DFT results

beta-Ga2O3 (C2/m), Hf on Ga's site next to Zn on Ga's site, charge +1, spin 1/2, on the Ga site with 4 O at a mean 1.84 Å and the Ga site with 6 O at a mean 2.00 Å, about C1 symmetry, nucleus: Ga with 4 O at 1.83 to 1.88 Å, 3.26 Å from the atom with the most spin
functional: r2SCAN on HSE06 geometries
⁶⁹Ga nuclear quadrupole coupling eQV_zz/h: 20.1 MHz
Voronoi spin population of the atom: -0.003 electrons

wurtzite GaN (#186), magnesium–iron defect pair (Mg_Ga–Fe_Ga), charge 0, spin 2, about Cs symmetry, nucleus: Ga with 4 N at 1.94 to 1.99 Å, 3.18 Å from the atom with the most spin, mean of 2 alike
functional: PBEsol on HSE06 geometries
⁶⁹Ga nuclear quadrupole coupling eQV_zz/h: 13.6 MHz
Voronoi spin population of the atom: 0.009 electrons